Computed values

| formula | case | functional | atomic spin population (Voronoi partitioning) [electrons] |
|---|---|---|---|
| c-Si | Pt_Si-B_Si pair, charge 0, spin 1/2, about C3v symmetry, nucleus: Pt with 1 B at 2.16 Å and 3 Si at 2.38 Å, part of the defect, 2.16 Å from the atom with the most spin | DD-PBE0 on HSE06 geometries | 0.132 |